Simulation summary

Within phonons alone in PBEsol, with the spins held in order, at 300 K, FeCo4Al (P3m1, trigonal) is found to have a phonon-limited resistivity at 300 K of 7.13 μΩ cm and a phonon-limited mean free path of electrons at 300 K of 20.7 nm.